Calculated properties

KGaSbH (P3m1), temperature: 600, bands: hse06, carriers: electrons, doping: 19
functional: r2SCAN's bands fitted to HSE06's (with spin-orbit coupling)
input bandgap (HSE06+SOC): 1.28 eV

GaPN2 (Pc), temperature: 300, bands: hse06, carriers: holes, doping: 19
functional: r2SCAN's bands fitted to HSE06's (with spin-orbit coupling)
input bandgap (HSE06+SOC): 3.26 eV

sulvanite-type Cu3VTe4 (P-43m), temperature: 300, bands: hse06, carriers: electrons, doping: 19
functional: r2SCAN's bands fitted to HSE06's (with spin-orbit coupling)
input bandgap (HSE06+SOC): 1.05 eV

GeSiSbP3 (Pnma), temperature: 300, bands: hse06, carriers: holes, doping: 19
functional: r2SCAN's bands fitted to HSE06's (with spin-orbit coupling)
input bandgap (HSE06+SOC): 1.90 eV

Y2SiCl2 (R-3m), temperature: 600, bands: hse06, carriers: electrons, doping: 20
functional: r2SCAN's bands fitted to HSE06's (with spin-orbit coupling)
input bandgap (HSE06+SOC): 0.34 eV

tellurium(IV) oxide (P21/c), temperature: 300, bands: hse06, carriers: holes, doping: 19
functional: r2SCAN's bands fitted to HSE06's (with spin-orbit coupling)
input bandgap (HSE06+SOC): 3.43 eV

lithium hexachloroniobate (R-3), temperature: 300, bands: hse06, carriers: holes, doping: 19
functional: r2SCAN's bands fitted to HSE06's (with spin-orbit coupling)
input bandgap (HSE06+SOC): 3.09 eV

BaMgBiCl (P4/nmm), temperature: 300, bands: hse06, carriers: electrons, doping: 19
functional: r2SCAN's bands fitted to HSE06's (with spin-orbit coupling)
input bandgap (HSE06+SOC): 1.00 eV